{"compound": "cerium on the hafnium sublattice at the 90-degree head-to-tail (011) domain wall in Pca21-phase HfO2", "system": "a twin that exchanges b and c, by the operation (a,c,b), charge 0, defect at (0, 0, 0) of the non-polar parent's cell, one defect per 74 Å² of wall", "method": "r²SCAN+rVV10", "shortest bond length of Ce at its most favourable position at the domain wall [Å]": 2.13, "QB(Ce), lowest-energy site at the wall [e]": 2.41, "shortest bond length of Ce in the energetically favored domain [Å]": 2.11, "net Bader charge of Ce in the lower-energy domain [e]": 2.41}